DFT results

We ran DFT-r2SCAN on the recoil ejection of H from the surface of H/Si(111) (initially one H atop each surface Si) with 2.6 × 10¹⁴ cm⁻² of added HF (H bonded to 1 surface Si atom and 1.44 Å lower than the highest atom, initial velocity along the outward normal, 1.15 nm² supercell, T = 0 K) (remark: Bader's method divides the host's own bonds unreliably) and found that its mean Bader charge ⟨q_Si⟩ of its bonding partners before the recoil is 1.31 e.